| formula | case | functional | remark | result |
|---|---|---|---|---|
| amorphous Al2O3 with 7.2 OH per nm² | surface O atom (bonded to H and Al, and to Si of the adsorbate; 0.3 Å below the adsorbate-free surface's top heavy atom) beside intact adsorbed SiH2, coverage 0.90 per nm² | HSE06 ΔSCF on r2SCAN+rVV10 geometries | its lab check passed, but had no case like this; one small patch, and a learned potential made the glass; the surface is metastable, as it has a lower form; at best metastable, as a reacted form is lower; a bond of the surface opens | binding energy E<sub>b</sub> of the oxygen 1s level with respect to the vacuum level of the surface without adsorbates (calibrated to one measured line) 538.37 eV; O 1s relative binding energy (substrate line set to zero) 2.38 eV |
| Ir(111), with a quarter layer of O in fcc hollows (2×2) | O atom (bonded to O, and to 2 Ir of the surface) of intact adsorbed O2, coverage 0.98 per nm² | PBEsol ΔSCF on r2SCAN+rVV10 geometries | - | oxygen 1s electron binding energy below the Fermi level after calibration against a single experimental peak 531.58 eV |